Computed values

Formula; Method; Remark; Dimerization energy per dimer, negative if bound [eV]
gaseous GaF2(C2H5); r²SCAN+rVV10; -; -1.93
gaseous AlF2Cl; RPBE//r²SCAN+rVV10; only r2SCAN+rVV10 has a lab check's verdict; -1.54